First-principles data

Within PBE0-D3(BJ)//ωB97X-D3(BJ), the gas-phase oxidative addition CoH(PF3)3 + SiH4 → CoH2(SiH3)(PF3)3 (remark: the same calculation in ωB97M-V missed its lab check on transition metals' reaction enthalpies) is found to have an enthalpy change of the reaction at 298 K of -121.7 kJ mol⁻¹.
A vacancy of S in 2H-WS2 (P63/mmc) (net spin 0 μB at charge 0 and 1 μB at charge -1) was studied in HSE (remark: such barriers missed their lab check, and real ones can be far lower), where its Marcus-theory energy barrier to electron capture, initial charge 0 equals 0.28 eV and its activation barrier for capture of a hole at charge -1, Marcus model equals 2.28 eV.
A surface Hf atom (bonded to 6 O; 0.9 Å below the adsorbate-free surface's top heavy atom) beside intact adsorbed SiF4 on bare monoclinic HfO2(001) (coverage 0.95 per nm²) was studied in r2SCAN ΔSCF on r2SCAN+rVV10 geometries (remark: its lab check passed, but had no case like this; the surface is metastable, as it has a lower form; its calibration, in a metal, may not carry over; at best metastable, as a reacted form is lower; a bond of the surface opens; less sure for a transition metal in a compound), where its Hf 4f7/2 binding energy (referenced to the vacuum level of the adsorbate-free surface, calibrated to one measured line) equals 22.24 eV.
Within r2SCAN-D4/SMD//B3LYP-D4, the aqueous cleavage of the Si-O bond of Si(OH)3-OSi(OH)2F (a cluster model of SiO2) by H3PO4 (3 further explicit waters, etchant at 1 mol/L, associative path) (remark: this method missed its lab check) is found to have an effective activation Gibbs energy at 25 °C (maximum rise above the lowest preceding minimum, reactants included) of 65.8 kJ mol⁻¹ and a per-bond log10 TST rate (rate in s⁻¹) for 1 M etchant at T = 25 °C of 1.3.
An O atom (bonded to 3 Ga; 3.28 Å from the defect) at an O vacancy (charge +2; the missing O was bonded to 3 Ga; nearest metals Ga at 1.8 Å, Ga at 2.5 Å, Ga at 2.5 Å, Ga at 2.5 Å and Ga at 3.1 Å) in Ga2O3 in the amorphous state was studied in r²SCAN (remark: not checked against measurements; a learned potential made the glass; includes a lasting rearrangement of the glass; without the cell's charged background, about 0.2 eV higher per unit of positive charge; with the core hole its sign may differ), where its initial-state contribution to the O 1s binding energy shift from the average over O atoms in the defect-free film equals 0.10 eV and its initial-state O 1s core-level binding energy shift relative to the same atom in the defect-free structure equals 0.41 eV.
a wurtzite-type Al0.86Sc0.14N(0001) capacitor with N-terminated VN(111) electrodes at zero bias (8 cation planes thick, ordered alloy with zigzag chains of the rarer cation, rock-salt VN strained to fit the film, abrupt single-domain model) was studied in LDA on r2SCAN+rVV10 geometries (remark: the same calculation in HSE06 missed its lab check; an electrode reconstructed), where its Φn (P pointing away from the interface) equals 2.36 eV, its electron SBH at the interface on the head side of the polarization vector equals 2.50 eV, its hole Schottky barrier height with polarization pointing away from the interface equals 0.98 eV and its hole injection barrier at the electrode to which the polarization points equals 0.84 eV.
Within rev-vdW-DF2, TiBr4 on Al-precovered (17.1 nm⁻²), Al-terminated Al3Ti(110) (1.4 nm² cell) (remark: this method missed its lab check on clean surfaces) is found to have a ΔE_ads (negative for stable adsorption) of -0.68 eV.
a V_O–N pair near the orthorhombic Hf0.5Zr0.5O2(100)/amorphous SiO2 heterointerface (0.7 Å into the orthorhombic Hf0.5Zr0.5O2 from interface 1) was studied in HSE (remark: one site in one model; the defect moves or rebonds away from this site; its depth differs with its charge), where its net spin magnetic moment in charge state +5 equals 0.00 μB, its nearest-neighbor distance of the N atom, to O, charge state +5 equals 1.173 angstrom and its IAO atomic charge of N for the defect in charge state +5 equals 0.35 e.
Within HSE06 at r2SCAN's lattice, a Nb–C defect pair (NbZr–CO) in m-ZrO2 (charge +3, at a 3-fold site of O, C1 symmetry) is found to have an average C–O bond length over 2 bonds to the defect C of 1.466 angstrom.
A Cr substitutional on Hf (CrHf) in ordered Hf0.5Zr0.5O2 (Pc) (polar orthorhombic phase, Hf and Zr in alternate (001) planes, charge 0, spin 1, about C1 symmetry, nucleus: Cr with 6 O at 1.79 to 2.15 Å, part of the defect and with the most spin) was studied in PBEsol on HSE06 geometries (remark: transition-metal guests' couplings missed their lab check; the orbital term is left out, and may be large), where its isotropic ⁵³Cr hyperfine coupling constant equals 26.9 MHz and its axial part (A∥ − A_iso)/2 of the ⁵³Cr hyperfine tensor equals -11.0 MHz.
the reaction Al(CH3)2Cl* → Al(CH3)Cl* + CH3* on Al-terminated γ-TiAl(110) precovered with 7.3 Br per nm² (1.37 nm² cell) was studied in r2SCAN+rVV10//rev-vdW-DF2 (remark: the same calculation in rev-vdW-DF2 missed its lab check on clean surfaces' barriers; the layer has a lower arrangement that the search missed; the barrier may be too high, as the path starts above the reactants' lowest state; the surface itself rearranges; may include a further rebuilding of the surface; any barrier to entering the layer is left out; the slab's lower magnetic state isn't used), where its transition-state energy referenced to the vapour-phase reactant equals -0.49 eV.
the gas-phase dissociative electron attachment e⁻ + SiF4(NHMe2) → SiF3(NHMe2) + F⁻ was studied in CCSD(T)//ωB97X-D3(BJ) (remark: not checked against measurements), where its thermochemical threshold Eth(0 K) equals 3.56 eV.